magnesium aluminate (100) with a LaAsTe(001) overlayer | r²SCAN+rVV10 with HSE06 band edges | valence offset (film less substrate) 4.83 eV | conduction offset (film less substrate) -1.98 eV
Cu2ZnGeTe4(001) with a magnesium oxide (100) overlayer | r²SCAN+rVV10 with HSE06 band edges | valence offset (film less substrate) -2.50 eV | conduction offset (film less substrate) 3.80 eV
gadolinium niobate (22-1) with a CaMg2As2(0001) overlayer, lattice match 2 | r²SCAN+rVV10 with HSE06 band edges (remark: 4f levels left out) | valence offset (film less substrate) 3.73 eV | conduction offset (film less substrate) 0.388 eV
potassium cuprate(III) (010) with a magnesium iodide (0001) overlayer, lattice match 2 | r²SCAN+rVV10 with HSE06 band edges | valence offset (film less substrate) -2.17 eV | conduction offset (film less substrate) -0.977 eV
beryllium sulfide (110) with a barium zinc fluoride (010) overlayer | r²SCAN+rVV10 with HSE06 band edges | valence offset (film less substrate) -3.26 eV | conduction offset (film less substrate) -0.177 eV
lithium iodide (111) with a hexagonal molybdenum disulfide (0001) overlayer | r²SCAN+rVV10 with HSE06 band edges | valence offset (film less substrate) -0.283 eV | conduction offset (film less substrate) -3.80 eV
zinc cyanamide (100) with a barium tungstate (001) overlayer | r²SCAN+rVV10 with HSE06 band edges | valence offset (film less substrate) -1.49 eV | conduction offset (film less substrate) -0.196 eV
I41/a BaMoO4(112) on P4mm PbTiO3(100), fit 2 | r²SCAN+rVV10 with HSE06 band edges | valence offset (film less substrate) -2.24 eV | conduction offset (film less substrate) 0.423 eV
indium monoselenide (0001) (P-6m2) with a cesium dichloroiodide (11-20) overlayer | r²SCAN+rVV10 with HSE06 band edges | valence offset (film less substrate) -0.817 eV | conduction offset (film less substrate) 1.29 eV
BaAgP(10-10) with a xenon(100) overlayer | r²SCAN+rVV10 with HSE06 band edges | valence offset (film less substrate) -4.85 eV | conduction offset (film less substrate) 1.38 eV
aluminum arsenate (01-12) with a trigonal germanium dioxide (10-11) overlayer | r²SCAN+rVV10 with HSE06 band edges | valence offset (film less substrate) -0.0204 eV | conduction offset (film less substrate) -0.819 eV
Pm-3m CsCl(100) on Fd-3m Si(100) | r²SCAN+rVV10 with HSE06 band edges | valence offset (film less substrate) -3.88 eV | conduction offset (film less substrate) 1.60 eV
Imma NiFe2O4(100) [spinel (110)] on P42/mnm SnO2(100) | r²SCAN+rVV10 with HSE06 band edges | valence offset (film less substrate) 1.95 eV | conduction offset (film less substrate) 1.61 eV
germanium(100) with a barium orthostannate (001) overlayer | r²SCAN+rVV10 with HSE06 band edges | valence offset (film less substrate) -4.00 eV | conduction offset (film less substrate) -0.245 eV
yttrium scandate (100) with a lithium zinc phosphide (110) overlayer, lattice match 2 | r²SCAN+rVV10 with HSE06 band edges | valence offset (film less substrate) 3.12 eV | conduction offset (film less substrate) -1.33 eV
hexagonal molybdenum ditelluride (0001) with a thallium antimony telluride (11-20) overlayer | r²SCAN+rVV10 with HSE06 band edges | valence offset (film less substrate) 0.535 eV | conduction offset (film less substrate) -0.563 eV
Fddd Ag2SO4(011) on Pm-3m SrTiO3(110) | r²SCAN+rVV10 with HSE06 band edges | valence offset (film less substrate) -0.561 eV | conduction offset (film less substrate) -0.734 eV
aluminum tetraoxycarbide (110) with a copper(I) chloride (110) overlayer | r²SCAN+rVV10 with HSE06 band edges | valence offset (film less substrate) 1.46 eV | conduction offset (film less substrate) -1.39 eV
Cmc21 Si2N2O(110) on R-3c LaAlO3(11-20), fit 3 | r²SCAN+rVV10 with HSE06 band edges | valence offset (film less substrate) 1.06 eV | conduction offset (film less substrate) 2.47 eV
tantalum oxynitride (100) with a zinc silicon nitride (010) overlayer | r²SCAN+rVV10 with HSE06 band edges | valence offset (film less substrate) -0.349 eV | conduction offset (film less substrate) 1.45 eV
Pnnm RuAs2(010) on Pn-3m Cu2O(111) | r²SCAN+rVV10 with HSE06 band edges | valence offset (film less substrate) 0.0714 eV | conduction offset (film less substrate) -0.883 eV
Fm-3m NaH(100) on P-3m1 BaMg2Bi2(10-11) | r²SCAN+rVV10 with HSE06 band edges | valence offset (film less substrate) -2.85 eV | conduction offset (film less substrate) 1.47 eV
R-3m Sr3P2O8(01-15) on I-42m Ag2ZnSnS4(103) | r²SCAN+rVV10 with HSE06 band edges | valence offset (film less substrate) -2.81 eV | conduction offset (film less substrate) 3.40 eV
Bi2MoO6(120) with a magnesium niobate (100) overlayer | r²SCAN+rVV10 with HSE06 band edges | valence offset (film less substrate) -0.589 eV | conduction offset (film less substrate) 1.55 eV
tin telluride (110) with a silicon carbide (110) (F-43m) overlayer, lattice match 4 | r²SCAN+rVV10 with HSE06 band edges | valence offset (film less substrate) -2.01 eV | conduction offset (film less substrate) -0.0397 eV
Pnma SnS(100) on Fd-3m Si(110), fit 3 | r²SCAN+rVV10 with HSE06 band edges | valence offset (film less substrate) -0.114 eV | conduction offset (film less substrate) -0.00113 eV
copper indium diselenide (101) with an InGaSb2(100) [zincblende (110)] overlayer | r²SCAN+rVV10 with HSE06 band edges | valence offset (film less substrate) 0.664 eV | conduction offset (film less substrate) 0.0347 eV
MgAl2Se4(0001) with a lead selenide (111) overlayer | r²SCAN+rVV10 with HSE06 band edges | valence offset (film less substrate) 1.42 eV | conduction offset (film less substrate) -0.227 eV
tin dioxide (100) with a calcium cyanamide (11-20) overlayer | r²SCAN+rVV10 with HSE06 band edges | valence offset (film less substrate) 2.27 eV | conduction offset (film less substrate) 4.27 eV
barium stannate (100) with a ScPdSb(100) overlayer | r²SCAN+rVV10 with HSE06 band edges | valence offset (film less substrate) 3.16 eV | conduction offset (film less substrate) 0.980 eV
Pa-3 PtP2(100) on Amm2 BaTiO3(100) | r²SCAN+rVV10 with HSE06 band edges | valence offset (film less substrate) 2.59 eV | conduction offset (film less substrate) 0.827 eV
zinc telluride (110) with a titanium dioxide (101) (I4_1/amd) overlayer | r²SCAN+rVV10 with HSE06 band edges | valence offset (film less substrate) -3.08 eV | conduction offset (film less substrate) -1.52 eV